Computed values

| Compound | Symmetry | Method | E_mix (ref. Ba₂MgSi₂O₇ and Sr₂MgSi₂O₇, both P-421m) [meV atom⁻¹] |
|---|---|---|---|
| BaSrMgSi₂O₇ | P2₁ | rigid-ion Morse (force field) | -1.530 |
| Ba₃SrMg₂Si₄O₁₄ | Cm | DFT (PBEsol) | 0.973 |